First-principles data

## SiH$_{3}$ adsorbate on Ru(10-15) precovered with acetylacetonate (acac) at an areal density of 1.8 nm⁻², 1.69 nm² cell, acac: acetylacetonate
rev-vdW-DF2 results
remark: this method missed its lab check on clean surfaces
formation energy (against SiH4(g) and H2(g)): -2.83 eV

## H_i near the SiO$_{2}$/4H-SiC(1-100) interface, 1.8 Å into the 4H-SiC from interface 2, bonded to 1 Si at charge +1, bonded to 1 Si at charge -1, Fermi level at the VBM of 4H-SiC, against H2 molecules
r2SCAN meta-GGA results
remark: one site in one model; includes a wider rearrangement of the stack; involves a charge that breaks a bond of the interface's own; the defect moves or rebonds away from this site; not checked against measurements
formation energy (charge 0): 1.05 eV
formation energy (charge -1): 2.71 eV

## MoP(PF3) adsorbed on Mo/N-terminated β-Mo2N(001)
optB88-vdW//rev-vdW-DF2 results
remark: the same calculation in rev-vdW-DF2 missed its lab check
formation energy (against Mo(s), HF(g), PH3(g) and H2(g)): -3.92 eV

## interstitial H near the interface of SiO2 on Si(001) (model 2), 3.9 Å into the amorphous SiO2 from interface 1, bonded to 1 H at charge +1, bonded to 1 H at charge -1, Fermi level at the VBM of Si, against H2 molecules
r2SCAN meta-GGA results
remark: one site in one model; its rebonding leaves an atom further out short of a bond; the defect moves or rebonds away from this site; not checked against measurements
formation energy (charge +1): -0.20 eV
formation energy (charge 0): -0.23 eV
formation energy (charge -1): 0.43 eV

## near-interface H interstitial in GeO$_{2}$/Ge(001), 0.3 Å into a-GeO$_{2}$ from interface 1, 1 O neighbours at q = +1, 1 Ge neighbours at q = -1, E$_{F}$ = E$_{VBM}$(Ge), vs. H$_{2}$ molecules
r2SCAN meta-GGA results
remark: one site in one model; includes a wider rearrangement of the stack; the H stays a proton, with its electrons on the stack's own atoms; not converged with the cell's size; not checked against measurements
formation energy (charge 0): 1.09 eV

## V_O in a-In-Sn-Zn-O (In:Sn:Zn = 4:1:1), site-averaged, E$_{F}$ at the CBM, relative to ½O$_{2}$
HSE06 hybrid DFT results
remark: a learned potential made the glass; not checked against measurements; some of its traps are shallow in r2SCAN, and may ionise in a larger cell; at some sites another trap is over 1 eV lower
formation energy (charge 0): 3.21 eV

## In-vacancy defect near the interface between Al$_{2}$O$_{3}$ and In$_{0.5}$Ga$_{0.5}$As(110), 2.6 Å into the In0.5Ga0.5As from interface 2, the lower (110) face of In0.5Ga0.5As against Al2O3, at a site bonded to 4 As, Fermi level at the VBM of In0.5Ga0.5As, against tetragonal In
r2SCAN meta-GGA results
remark: one site in one model; includes a wider rearrangement of the stack; the defect moves or rebonds away from this site; not converged with the cell's size; an unsure charge correction; not checked against measurements
formation energy (charge -1): 1.16 eV

## NH* on Al/Cu-terminated η2-CuAl(001), Miller indices in the b < c < a setting
RPBE//rev-vdW-DF2 results
remark: the same calculation in rev-vdW-DF2 missed its lab check
formation energy (against NH3(g) and H2(g)): 0.03 eV

## interstitial Cu near the interface of amorphous SiO2 on amorphous InGaZnO4, 0.2 Å into the amorphous InGaZnO4 from interface 2, bonded to 4 O at charge +3, bonded to 2 O at charge +1, Fermi level at the VBM of amorphous InGaZnO4, against fcc Cu
HISS results
remark: one site in one model; not converged with the cell's size; a hybrid's energy for a metal is a doubtful reference; not checked against measurements
formation energy (charge +3): -5.13 eV
formation energy (charge +2): -5.30 eV

## interstitial H near the a-HfO$_{2}$/a-In$_{2}$O$_{3}$ interface, z = 3.4 Å into a-HfO$_{2}$ (z = 0 at interface 1), nearest bonded atoms 1 O at q = +1 and 2 Hf at q = -1, ε$_{F}$ = ε$_{VBM}$ of a-In$_{2}$O$_{3}$, μ set by molecular H$_{2}$
r2SCAN meta-GGA results
remark: one site in one model; not converged with the cell's size; its depth differs with its charge; not checked against measurements
formation energy (charge -1): 3.12 eV

## SiH3SiHSiH3 adsorbed on Si-terminated IrSi(011) (axes b < a < c) precovered with 4.4 PF3 per nm², A = 1.57 nm²
r²SCAN+rVV10//rev-vdW-DF2 results
remark: the same calculation in rev-vdW-DF2 missed its lab check on clean surfaces; an adsorbate has partly split
formation energy (against SiH4(g) and H2(g)): -1.15 eV

## adsorbed RuCl(CO)$_{3}$ on Al/Ru-terminated RuAl(110)
optB88-vdW//rev-vdW-DF2 results
remark: the same calculation in rev-vdW-DF2 missed its lab check
formation energy (against Ru(s), CH4(g), H2O(g), HCl(g) and H2(g)): 1.70 eV

## CH$_{3}$CH$_{2}$O adsorbed on the Pt (111) facet
optB88-vdW//rev-vdW-DF2 results
remark: the same calculation in rev-vdW-DF2 missed its lab check
formation energy (against CH4(g), H2O(g) and H2(g)): 1.84 eV

## SiH$_{2}$Cl adsorbed on the Si-terminated Mo$_{3}$Si(110) surface precovered with 8.9 Si atoms/nm², A = 1.35 nm²
optB88-vdW//rev-vdW-DF2 results
remark: the same calculation in rev-vdW-DF2 missed its lab check on clean surfaces
formation energy (against SiH4(g), HCl(g) and H2(g)): -1.60 eV
change in adsorption energy from the clean surface (positive if weaker): 0.33 eV

## Si(CH$_{3}$)$_{3}$ on the (101) face of Al/Cu-terminated θ-CuAl$_{2}$
rev-vdW-DF2 results
remark: this method missed its lab check
formation energy (against CH4(g), SiH4(g) and H2(g)): 0.26 eV

## H interstitial near the amorphous Al$_{2}$O$_{3}$/monolayer MoS$_{2}$ interface, 0.1 Å into the monolayer MoS2 from interface 2, bonded to 1 O at charge +1, bonded to 1 Al at charge -1, Fermi level at the VBM of monolayer MoS2, against H2 molecules
HSE06+D3(BJ) results
remark: one site in one model; includes a wider rearrangement of the stack; not converged with the cell's size; not checked against measurements
formation energy (charge 0): 0.46 eV

## oxygen vacancy near the a-HfO$_{2}$/a-Al$_{2}$O$_{3}$ interface, d = 0.9 Å from interface 1 into a-Al$_{2}$O$_{3}$, first shell 2 Al / 1 Hf, E$_{F}$ = E$_{V}$ (a-HfO$_{2}$), μ ref. O$_{2}$ molecule
r2SCAN meta-GGA results
remark: one site in one model; a lower structure may be missing; not checked against measurements
formation energy (charge +2): 1.17 eV

## an O vacancy near the interface of HfO2/SiO2 on Si(001), 4.6 Å into the amorphous HfO2 from interface 3, the second interface of SiO2 with HfO2, at a site bonded to 3 Hf, Fermi level at the VBM of Si, against O2 molecules
HISS results
remark: one site in one model; includes a wider rearrangement of the stack; not converged with the cell's size; a lower structure may be missing; not checked against measurements
formation energy (charge +2): 4.92 eV

## Si vacancy near the SiO$_{2}$/relaxed Si$_{0.5}$Ge$_{0.5}$(001) interface, 4.9 Å from interface 2 toward the Si$_{0.5}$Ge$_{0.5}$ interior, site neighbours 2 Ge + 2 Si, Fermi level at the valence-band edge of Si$_{0.5}$Ge$_{0.5}$, relative to elemental Si
HISS results
remark: one site in one model; not checked against measurements
formation energy (charge 0): 3.43 eV

## interstitial H in amorphous In2O3 (in cells of 150 atoms), site-averaged, E$_{F}$ at the CBM, relative to ½H$_{2}$
HISS results
remark: a learned potential made the glass; not checked against measurements; some of its traps are shallow in r2SCAN, and may ionise in a larger cell
formation energy (charge -1): 1.05 eV

## Hf on In's site near the interface of amorphous HfO2 on amorphous In3GaZn2O8, 3.1 Å into the amorphous In3GaZn2O8 from interface 1, at a site bonded to 5 O, Fermi level at the VBM of amorphous In3GaZn2O8, against hcp Hf and tetragonal In
HSE06 hybrid DFT results
remark: one site in one model; a hybrid's energy for a metal is a doubtful reference; not checked against measurements
formation energy (charge +1): -7.48 eV

## interstitial H near the interface of amorphous Al2O3 on amorphous SiO2, 3.6 Å into the amorphous SiO2 from interface 1, bonded to 1 O at charge +1, bonded to 1 Si at charge -1, Fermi level at the VBM of amorphous Al2O3, against H2 molecules
HISS results
remark: one site in one model; its depth differs with its charge; not checked against measurements
formation energy (charge +1): -3.79 eV
formation energy (charge -1): 5.32 eV

## substitutional F at the O site in a-InGaZnO with In:Ga:Zn = 1:3:6, E$_{F}$ at CBM, vs. ½F$_{2}$ and ½O$_{2}$, original O-site coordination: 1 Ga (1.93 Å) + 3 Zn (1.96, 1.99, 2.05 Å)
HSE06 (relaxed in HSE06) results
remark: a learned potential made the glass; not checked against measurements; one site in one model; includes a lasting rearrangement of the glass
formation energy (charge +1): -0.94 eV

## an O vacancy holding one H in amorphous Ga-Sn oxide (Ga:Sn = 1:1), mean over sites, Fermi level at the conduction band minimum, against ½O2 and ½H2
DD-PBE0 results
remark: a learned potential made the glass; not checked against measurements; some of its traps are shallow in r2SCAN, and may ionise in a larger cell; at some sites another trap is over 1 eV lower
formation energy (charge -1): 3.97 eV

## O_i defect in amorphous In-Ga-Zn oxide, cation ratio In:Ga:Zn = 2:1:2, where the defect of charge 0 is a peroxide species, first O coordinated to Zn at 1.95 Å and In at 2.14 Å, second to In at 2.17 and 2.34 Å, E$_{F}$ at the bottom of the conduction band, with respect to 1/2 O$_{2}$
DD-PBE0 results
remark: a learned potential made the glass; not checked against measurements, and a related check on crystals missed; one site in one model
formation energy (charge -2): -1.11 eV

## atomic Al adsorbed on Al/Rh-terminated RhAl(110) precovered with 4.0 Cl per nm², A = 1.01 nm²
rev-vdW-DF2 results
remark: this method missed its lab check on clean surfaces; the layer rearranges into a higher form than its reference, and a lower one may exist; an adsorbed state may be short-lived
formation energy (against Al(s)): -0.21 eV
change in adsorption energy from the clean surface (positive if weaker): 0.39 eV

## Ge_Hf near the a-HfO$_{2}$/a-SiO$_{2}$ interface, 0.1 Å into the amorphous HfO2 from interface 2, at a site bonded to 7 O, Fermi level at the VBM of amorphous HfO2, against Ge and hcp Hf
HSE06 hybrid DFT results
remark: one site in one model; includes a wider rearrangement of the stack; not converged with the cell's size; a hybrid's energy for a metal is a doubtful reference; not checked against measurements
formation energy (charge -2): 12.65 eV

## oxygen interstitial in low-density a-InGaZnO$_{4}$ with a density of 4.75 g cm⁻³, site that relaxes to a peroxide ion in charge state 0, with one O bonded to Zn at 1.96 Å and Ga at 2.13 Å and the second O to Zn at 2.02 Å and In at 2.16 Å, E$_{F}$ = E$_{CBM}$, μ referenced to ½O$_{2}$
HSE06 (relaxed in HSE06) results
remark: a learned potential made the glass; not checked against measurements, and a related check on crystals missed; one site in one model; a lower form of another sort isn't counted
formation energy (charge -1): -0.21 eV

## As on Si's site near the interface of SiO2 on Si0.75Ge0.25(001) strained to Si, 1.2 Å into the amorphous SiO2 from interface 1, at a site bonded to 4 O, Fermi level at the VBM of Si0.75Ge0.25, against grey As and Si
HSE06 hybrid DFT results
remark: one site in one model; includes a wider rearrangement of the stack; the defect moves or rebonds away from this site; not checked against measurements
formation energy (charge -1): 5.82 eV

## interstitial O near the a-Al$_{2}$O$_{3}$/a-In$_{3}$GaZn$_{2}$O$_{8}$ interface, 2.2 Å into the amorphous Al2O3 from interface 1, bonded to 1 Al + 1 In + 1 O at charge +2, bonded to 2 Al + 1 In at charge -2, Fermi level at the VBM of amorphous In3GaZn2O8, against O2 molecules
HSE06 hybrid DFT results
remark: one site in one model; the defect moves or rebonds away from this site; its depth differs with its charge; not checked against measurements
formation energy (charge -2): 5.30 eV

## N_O near the a-Al$_{2}$O$_{3}$/a-InGaZn$_{4}$O$_{7}$ interface, 0.3 Å into the amorphous Al2O3 from interface 1, at a site bonded to 1 Al + 1 Ga + 2 Zn, Fermi level at the VBM of amorphous InGaZn4O7, against N2 molecules and O2 molecules
r2SCAN meta-GGA results
remark: one site in one model; includes a wider rearrangement of the stack; not checked against measurements
formation energy (charge 0): 4.62 eV

## H interstitial near the amorphous HfO$_{2}$/monolayer WSe$_{2}$ interface, 0.4 Å into the monolayer WSe2 from interface 2, bonded to 1 O at charge +1, bonded to 1 Hf at charge -1, Fermi level at the VBM of monolayer WSe2, against H2 molecules
HISS results
remark: one site in one model; its depth differs with its charge; not checked against measurements
formation energy (charge +1): -1.65 eV